Calculated properties

DFT-PBEsol run on potassium yttrium tetrafluoride [R-3m] finished: a = 3.961 Å, lattice constant c = 20.75 Å, mass density = 3.604 g/cc, ⟨d_NN⟩ = 2.287 Å; vs experiment: KYF4 (phase not stated): density 3.6 g/cm³
DFT-PBEsol run on Hf3Zr3AlPb [R-3] finished: calculated energy gap = 0.0 eV
PBE0@PBE run on CaMgPI [R3m] finished: calculated minimum vertical band gap = 3.991 eV
SevenNet-0 (machine-learned potential) run on YSc2In2N5 [Cm] finished: arithmetic mean of the Voigt and Reuss shear moduli = 81.04 GPa, modulus of elasticity (Hill average) = 208.2 GPa, Poisson's ratio (Voigt–Reuss–Hill average) = 0.285, longitudinal sound velocity v_l (polycrystalline) = 6.585 km/s, transverse acoustic velocity v_T in polycrystalline form = 3.613 km/s, Debye temperature Θ_D from the average sound velocity = 512.7 K